## Sr5Cd4In in P4/mmm
DFT (r2SCAN) results
resistivity times mean free path along worst axis: 21.4 ×10⁻¹⁶ Ω m²

## tetragonal Rh₂HfMg in P4/mmm
DFT (r2SCAN) results
energy of formation: -0.89 eV per atom

## CeCuCd in P-62m
DFT (r2SCAN) results
mean Bader basin volume (Ce): 23.0 Å³
mean Bader basin volume (Cu): 20.5 Å³
mean Bader basin volume (Cd): 24.1 Å³

## monoclinic Na₄Li₅B₃O₉ in C2/c
DFT (r2SCAN) results
elastic constant (C44): 13.4 GPa
elastic constant (C55): 43.7 GPa
elastic constant (C66): 28.0 GPa
elastic constant (C15): -6.9 GPa
elastic constant (C25): 1.7 GPa
elastic constant (C35): -22.9 GPa

## triclinic IrMnAc₂O₈ in P1̄
r2SCAN+U results
sizes of spin moments (with spin-orbit coupling, Mn): 2.63 μB
sizes of spin moments (with spin-orbit coupling, Ir): 0.40 μB

## monoclinic TlRbGeS₃ in C2/m
r2SCAN+rVV10 results
hole mass (along b): 0.61 m_e
hole mass (at 2° from [10−1]): 1.8 m_e
hole mass (at 21° from the normal to the ab plane): 4.1 m_e

## orthorhombic Ga₄In₃Au₄ in Immm
DFT (r2SCAN) results
width of hyperbolic range: 0.00 eV
mean interband ε2 from 800 to 2500 nm: 74

## tetragonal Sn₃AlPd₄Sr₂ in P4̄m2
DFT (r2SCAN) results
electrons per atom (filled shells, Pd 4d): 9.4
band centre from the Fermi level (filled shells, Pd 4d): -3.31 eV
electrons per atom (filled shells, Al 3p): 2.2
band centre from the Fermi level (filled shells, Al 3p): -2.69 eV
electrons per atom (filled shells, Sn 5s): 1.5
band centre from the Fermi level (filled shells, Sn 5s): -7.58 eV

## cubic MnTl₆Cl₈ in Fm3̄m
r2SCAN+U+rVV10 results
sizes of spin moments (with spin-orbit coupling, Mn): 4.53 μB
net spin moment (with spin-orbit coupling): 5.00 μB per formula unit

## trigonal Sn₂MnI₆ in P3̄1m
r2SCAN+U+rVV10 results
elastic constant (C11): 35.4 GPa
elastic constant (C12): 12.1 GPa
elastic constant (C13): 8.2 GPa
elastic constant (C33): 20.3 GPa
elastic constant (C44): 5.4 GPa
elastic constant (C15): 2.8 GPa

## rhombohedral MnOHF in R3m
r2SCAN+U+rVV10 shifted to the HSE06 gap results
refractive index at long wavelengths: 1.57
electronic permittivity: 2.46
refractive index at 589 nm: 1.58
birefringence at long wavelengths: 0.024
birefringence at 589 nm: 0.029
Abbe number: 51

## tetragonal ReK₄O₅ in I4
DFT (r2SCAN) results
Curie temperature: 6.2 K
mean field temperature: 7.8 K
Curie Weiss temperature: 7.8 K
magnon bandwidth: 5.8 meV
spin wave stiffness: 27 meV Å²
exchange stiffness: 0.06 pJ/m

## FrPtTl in C2/m
DFT (r2SCAN) results
interband ε2 (0.5 eV): 16
interband ε2 (0.75 eV): 14
interband ε2 (1 eV): 13
interband ε2 (1.25 eV): 19
interband ε2 (1.5 eV): 15
interband ε2 (2 eV): 12

## orthorhombic SnCu₂Pt₅ in Pbam
DFT (r2SCAN) results
interband ε2 (3 eV): 11
interband ε2 (5 eV): 6.0

## tetragonal SnRb₂I₂Br₂ in I4/mmm
r2SCAN+rVV10 results
energy of formation: -1.34 eV per atom

## orthorhombic CdLaNaTe₃ in Cmcm
r2SCAN+rVV10 results
field gradient Vzz (Na): 0.31 ×10²¹ V/m²
field gradient's asymmetry (Na): 0.86
quadrupole coupling size (Na): 0.776 MHz
highest NQR line (Na): 0.433 MHz
field gradient Vzz (La): 6.99 ×10²¹ V/m²
field gradient's asymmetry (La): 0.05

## tetragonal GaAuRh₂ in P4/mmm
DFT (r2SCAN) results
colour CIELAB (L*): 80
colour CIELAB (a*): -1
colour CIELAB (b*): -1
colour CIELAB (C*): 1

## In4GeS3 in Pmmn
r2SCAN+rVV10 results
mean Bader basin volume (In): 22.4 Å³
mean Bader basin volume (Ge): 28.8 Å³
mean Bader basin volume (S): 28.3 Å³

## orthorhombic AlNiSc in Pnma
DFT (r2SCAN) results
interband ε2 (3 eV): 11
interband ε2 (5 eV): 7.2

## triclinic Cu₂AgK₃F₉ in P1̄
r2SCAN+U results
largest spin moment within a sphere: 0.80 μB

## monoclinic CuScSi in P2₁/m
DFT (r2SCAN) results
electrons per atom (filled shells, Sc 3d): 2.0
band centre from the Fermi level (filled shells, Sc 3d): -2.42 eV
electrons per atom (filled shells, Cu 3d): 9.7
band centre from the Fermi level (filled shells, Cu 3d): -3.88 eV
electrons per atom (filled shells, Si 3p): 3.5
band centre from the Fermi level (filled shells, Si 3p): -3.20 eV

## orthorhombic Ag₂GeTe₃ in Cmc2₁
r2SCAN+rVV10 results
theoretical least direct gap with spin-orbit coupling: 0.15 eV

## Mg2B24C in P-4n2
r2SCAN shifted to the HSE06 gap results
onset of direct absorption at 1 per μm: 3.56 eV
theoretical onset above band gap: 0.18 eV
onset of direct absorption at 10 per μm: 4.29 eV
direct absorption at 589 nm: 0.00 per μm
efficiency of an ideal solar cell 0.5 μm thick by direct absorption: 1.1 %

## monoclinic Ag₂MgY₈ in C2/m
DFT (r2SCAN) results
resistivity times mean free path along worst axis: 48.8 ×10⁻¹⁶ Ω m²
spin polarisation of current: -7 %

## tetragonal Cu₄Mg₈Ca in I4/mmm
DFT (r2SCAN) results
quadrupole coupling size (Cu): 11.0 MHz
highest NQR line (Cu): 5.74 MHz

## YRhSi2 in Cmcm
DFT (r2SCAN) results
absorption of a small sphere in water (400 to 700 nm): 20 μm²/μm³
absorption of a small sphere in water (700 to 1350 nm): 7.4 μm²/μm³

## orthorhombic Rh₂MgB₂ in Fddd
DFT (r2SCAN) results
plasma frequency: 1.71 eV
rms Fermi velocity: 5.02 ×10⁵ m/s
resistivity times mean free path: 89.7 ×10⁻¹⁶ Ω m²
lowest plasma frequency: 1.03 eV
highest plasma frequency: 2.29 eV
resistivity times mean free path along best axis: 53.1 ×10⁻¹⁶ Ω m²

## Ba2AuGa3 in Fmmm
DFT (r2SCAN) results
shear modulus: 20.1 GPa
Young's modulus: 52.3 GPa
Poisson ratio: 0.30
density: 6.57 g/cm³
hydrostatic bulk modulus: 43.8 GPa
universal anisotropy index: 0.05

## orthorhombic In₁₁Ni₆Y₅ in Cmmm
DFT (r2SCAN) results
resistivity times mean free path along worst axis: 63.7 ×10⁻¹⁶ Ω m²

## orthorhombic PdLiGeO₄ in Imma
DFT (r2SCAN) results
distance to the next valence band of its spin: 0.04 eV

## orthorhombic Sn₅Cu₃Sr₂ in Ibam
DFT (r2SCAN) results
plasma frequency: 4.14 eV
rms Fermi velocity: 6.77 ×10⁵ m/s
resistivity times mean free path: 21.2 ×10⁻¹⁶ Ω m²
lowest plasma frequency: 3.12 eV
highest plasma frequency: 4.92 eV
resistivity times mean free path along best axis: 15.8 ×10⁻¹⁶ Ω m²

## triclinic Np₂NaRbBr₈ in P1̄
hybrid DFT (HSE06) results
theoretical least direct gap: 3.22 eV